DFT results

Calculations on the perovskite compound KTaO3 (stress-free, space group Pm-3m) with r2SCAN+rVV10 (remark: not checked against measurements) yield a shortest pseudocubic lattice constant of 3.982 Å, a middle pseudocubic lattice constant of 3.982 Å, a longest pseudocubic lattice constant of 3.982 Å, a Vf.u. of 63.14 Å³ and a maximum ionic displacement relative to the ideal sites of 0.00 angstrom.